First-principles data

GFN1-xTB (tight binding) predicts that a sheet of MoSe2 (+1.5% biaxial strain in its plane) has an energy relative to the unstrained cell of 4.417 meV/atom and a mean in-plane stress, positive in tension of 1.385 N/m.